Crystal  Space group  Case  observed  Method  Remark  Result
WMoSeTe3  #156  at p = 1 GPa  -  rev-vdW-DF2  -  cell volume per atom 23.5 Å3/atom
half-Heusler IrMnSb  -  under biaxial strain of +2.25% in the (111) plane, other dimensions fixed  -  WC  -  electronic DOS in a window of about ±0.2 eV centered on the Fermi energy 0.512 states/eV per atom; average electron speed at the Fermi level 4.004 10⁵ m/s; spin polarisation of the electronic states near the Fermi level 45.80 %; maximum atom-resolved spin moment 3.252 Bohr magnetons
rock-salt strontium selenide  #225  -  a = 6.23 Å (cF8), density 4.54 g/cm³  DFT (PBE)  -  a 6.301 angstrom; D_calc 4.423 g/cc; mean nearest-neighbour (NN) spacing 3.151 angstrom
Mg2Mn3O5  #12  -  -  PBE+U  -  heat of formation -2.40 eV per atom
Hf3TiS5Se3  #156  -  -  r2SCAN+SOC  doubtful: it includes the strain energy of another functional's geometry  heat of formation -1.63 eV per atom
Ge3Si3N8  #6  (100)-plane biaxial strain: +1.5%  -  PET-OMat-S (machine-learned potential)  -  cell volume per atom 11.8 Å3/atom
InGaZnO4  R3m  -  InGaZnO4 (R-3m): density 6.1 g/cm³ (single crystal, epitaxial film, X-ray reflectivity)  DFT (PBE)  -  a 3.356 angstrom; c-axis lattice parameter 26.11 angstrom; D_calc 6.140 g/cc; mean nearest-neighbour (NN) spacing 2.009 angstrom
RuCo2Ni2Si10  #166  -  -  DFT (PBEsol)  -  heat of formation -0.50 eV per atom